DFT (r2SCAN) run on chalcopyrite BeGeAs2 finished: K_0 = 77 GPa
r2SCAN+rVV10 run on Li2BaTe2 (P-3m1) finished: K_0 = 29 GPa
DFT (r2SCAN) run on CsLiCrO4 (P21/c) finished: K_0 = 30 GPa
DFT (r2SCAN) run on Ru2MgSc3 (P4/mmm, tetragonal) finished: K_0 = 86 GPa
DFT (r2SCAN) run on Al2CoMn (P4/mmm, tetragonal) finished: K_0 = 119 GPa
DFT (r2SCAN) run on Al8Zr3Y (P3m1, trigonal) finished: K_0 = 110 GPa
r2SCAN+rVV10 run on SnZnY (P6_3/mmc, hexagonal) finished: K_0 = 68 GPa
r2SCAN+rVV10 run on Al2Ag2Te3S (C2, monoclinic) finished: K_0 = 52 GPa